First-principles data

bulk Ge (Fd-3m) containing Si_Ge defects at a site fraction of 0.463% (2.0×10²⁰ cm⁻³) (periodic array of neutral dopants, at the undoped r2SCAN lattice, site symmetry -43m) was studied in r2SCAN (remark: not checked against measurements), where its average Si nearest-neighbor distance equals 2.416 Å, its Si displacement from the substitutional site equals 0.00 Å and its mean NN distance dNN of the replaced atom (undoped host) equals 2.458 Å.
Within r2SCAN, rhombohedral InGaZnO₄ (R3m) with Si substituting for 11.1% of the In (1.4×10²¹ dopants per cm³) (crystal with Ga and Zn in separate layers, periodic array of neutral dopants, at the undoped r2SCAN lattice, site symmetry m) (remark: not checked against measurements; the cell's shape limits the site symmetry) is found to have an average Si nearest-neighbor distance of 1.866 Å, a shortest Si nearest-neighbor distance of 1.855 Å, a maximum nearest-neighbour distance of Si of 1.891 Å, a Si displacement from the substitutional site of 0.02 Å and a mean NN distance dNN of the replaced atom (undoped host) of 2.188 Å.